Computed values

Cs$_2$NaVS$_4$ in P2$_1$/m / r2SCAN+rVV10 / E$_f$ -1.4 eV per atom
BaPdCu$_5$P$_2$ in P4/mmm / r²SCAN / E$_f$ -0.4 eV per atom
Y2Ru3PtSi4 in P-4m2 / r²SCAN / E$_f$ -1.0 eV per atom
Ti$_6$P$_2$O in C2/m / r²SCAN / E$_f$ -1.4 eV per atom
RhInGe in P-62m / r²SCAN / E$_f$ -0.3 eV per atom
NiRhPtAl in I-4m2 / r²SCAN / E$_f$ -0.6 eV per atom
LuSc$_2$N$_3$ in P-3m1 / r²SCAN / E$_f$ -2.1 eV per atom
Ca$_4$PtGa in C2/c / r²SCAN / E$_f$ -0.6 eV per atom
La$_4$As$_2$PSe in P2/m / r2SCAN+rVV10 / E$_f$ -2.0 eV per atom
EuAu$_5$Ga in I-4m2 / r²SCAN / E$_f$ -0.5 eV per atom
RbAg$_3$Br$_6$ in P1 / r2SCAN+rVV10 / E$_f$ -0.7 eV per atom
AgPdRhO4 in Imma / r²SCAN / E$_f$ -0.6 eV per atom
Rb$_2$TiPoSe$_2$ in C2/m / r2SCAN+rVV10 / E$_f$ -1.2 eV per atom
Ca$_2$ZnZrS$_5$ in Cmc2$_1$ / r²SCAN / E$_f$ -1.9 eV per atom
MgPt$_4$ in I4/m / r²SCAN / E$_f$ -0.4 eV per atom
C11H10O2 in P21 / r2SCAN+rVV10 / E$_f$ -0.2 eV per atom
In5S7 in C2/m / r²SCAN / E$_f$ -0.7 eV per atom
Cs$_2$MgInSb$_2$ in Ibam / r2SCAN+rVV10 / E$_f$ -0.6 eV per atom
CeMn2SnO6 in #146 / r2SCAN+U / E$_f$ -2.4 eV per atom
LaCoRu2B2 in Cmmm / r²SCAN / E$_f$ -0.4 eV per atom
MnAu$_5$ in P4/mmm / r²SCAN / E$_f$ -0.1 eV per atom
HfNb$_4$Mn$_5$ in P4/mmm / r²SCAN / E$_f$ 0.0 eV per atom
LiSrTiF6 in Cc / r2SCAN+U / E$_f$ -3.8 eV per atom
Na$_3$AlCr$_2$Se$_6$ in C2/m / r²SCAN / E$_f$ -1.1 eV per atom
Ac$_2$MgFeO$_6$ in C2/m / r2SCAN+U / E$_f$ -3.0 eV per atom
K$_2$Ti$_2$S$_5$ in C2/c / r²SCAN / E$_f$ -1.6 eV per atom
LiTlRu$_2$O$_8$ in R-3 / r²SCAN / E$_f$ -1.0 eV per atom
BaPd$_2$Ga in R-3m / r²SCAN / E$_f$ -0.7 eV per atom
BaNd$_2$Ti$_3$O$_{10}$ in Cmcm / r²SCAN / E$_f$ -3.5 eV per atom
NaLi$_2$Sc$_3$S$_6$ in C2/m / r²SCAN / E$_f$ -2.0 eV per atom
Sc$_2$Mg$_5$In in Amm2 / r²SCAN / E$_f$ -0.2 eV per atom
CaCuZn$_4$ in Pmma / r²SCAN / E$_f$ -0.2 eV per atom